Crystal  System  Functional  Remark  Ground-state intrinsic atomic orbital charge q_IAO of C [e]
SiO2 on the (0001) and (000-1) surfaces of 4H-SiC  C atom (bonded to 1 H at 1.08 Å and 3 Si at 1.86 to 1.87 Å; bonded to the added H; 3.9 Å into the 4H-SiC from the interface at the Si face (0001) of 4H-SiC) at a Si vacancy with added 4 H (charge 0; 3.2 Å into the 4H-SiC from the interface at the Si face (0001) of 4H-SiC) in a stack  HSE  one small model of the interface  -0.99